First-principles data

compound  case  method  remark  P.E. w.r.t. the resting slab and a non-interacting projectile [eV]
bare W(100)  one impact of a neutral 8 eV He atom, incident along the normal, on a line that passes 0.53 Å from W at the top and 1.73 Å from W 1.5 Å below the top, slab at 0 K, at the moment of the greatest force on the projectile  r²SCAN+rVV10 on r²SCAN geometries  not checked against measurements; one trajectory, not a mean  6.83
bare (111) face of Pt  one impact of a neutral 4 eV Xe atom, incidence angle 45° from the surface normal, impact parameters 1.08 and 1.87 Å to two top-layer Pt atoms, slab at 0 K, at peak force on the projectile  r2SCAN  not checked against measurements; one trajectory, not a mean  1.58
(0001) graphite surface  one impact of a neutral 14 eV Ar atom, incidence angle 60° from the surface normal, impact parameters 1.80 and 0.95 Å to two top-layer C atoms, slab at 0 K, at peak force on the projectile  PBEsol on r²SCAN geometries  not checked against measurements; one trajectory, not a mean  2.71
Cl-covered Si0.5Ge0.5(100)(2×1) (two Cl per dimer, one on each atom)  one impact of a neutral 50 eV Ar atom, incident along the normal, aimed at a point 0.1 Å from the middle of the widest gap between the top atoms, on a line that passes 1.85 Å from Ge 1.2 Å below the top and 0.23 Å from Ge 2.5 Å below the top, slab at 0 K, at the moment of the greatest force on the projectile  RPBE on r²SCAN geometries  not checked against measurements; one trajectory, not a mean  34.80
bare (110) face of Mo  one impact of a neutral 15 eV Ar atom, incident along the normal, aimed at a point 0.1 Å from the middle of the widest gap between the top atoms, on a line that passes 1.56 Å from Mo at the top and 1.72 Å from Mo at the top, slab at 0 K, at the moment of the greatest force on the projectile  PBEsol on r²SCAN geometries  not checked against measurements; one trajectory, not a mean  9.27
clean monoclinic HfO2(-111) surface  one impact of a neutral 50 eV Ar atom, incident along the normal, on a line that passes 0.80 Å from O 1.2 Å below the top and 1.59 Å from Hf 1.2 Å below the top, slab at 0 K, at the moment of the greatest force on the projectile  RPBE on r²SCAN geometries  not checked against measurements; one trajectory, not a mean  22.21
amorphous SiO2 with 1.4 free OH per nm²  one impact of a neutral 25 eV Ar atom, incident along the normal, on a line that passes 0.34 Å from O 0.6 Å below the top and 1.46 Å from Si 1.2 Å below the top, slab at 0 K, at the moment of the greatest force on the projectile  r²SCAN+rVV10 on r²SCAN geometries  not checked against measurements; one trajectory, not a mean; a learned potential made the glass  8.83
Si3N4 (amorphous, rearranged, with NH2 and NH)  one impact of a neutral 50 eV Ar atom, incident along the normal, on a line that passes 1.12 Å from N 4.2 Å below the top and 0.41 Å from Si 5.2 Å below the top, slab at 0 K, at the moment of the greatest force on the projectile  RPBE on r²SCAN geometries  not checked against measurements; one trajectory, not a mean; a learned potential made the glass  20.92
bare Si(100), with buckled dimers (p(2×2))  one impact of a neutral 15 eV Ar atom, incident along the normal, aimed at a point 0.1 Å from the middle of the widest gap between the top atoms, on a line that passes 2.00 Å from Si 1.4 Å below the top and 0.10 Å from Si 2.7 Å below the top, slab at 0 K, at the moment of the greatest force on the projectile  r2SCAN  not checked against measurements; one trajectory, not a mean  9.28
bare Cu(111)  one impact of a neutral 5 eV Cl atom, incident along the normal, aimed at a point 0.1 Å from the highest Cu atom, on a line that passes 0.10 Å from Cu at the top and 1.36 Å from Cu 2.1 Å below the top, slab at 0 K, at the moment of the greatest force on the projectile  PBEsol on r²SCAN geometries  not checked against measurements; one trajectory, not a mean  2.25
bare (0001) face of Ru  one impact of a neutral 15 eV Ar atom, incident along the normal, aimed at a point 0.1 Å from the middle of the widest gap between the top atoms, on a line that passes 1.46 Å from Ru at the top and 1.58 Å from Ru at the top, slab at 0 K, at the moment of the greatest force on the projectile  r²SCAN+rVV10 on r²SCAN geometries  not checked against measurements; one trajectory, not a mean  10.51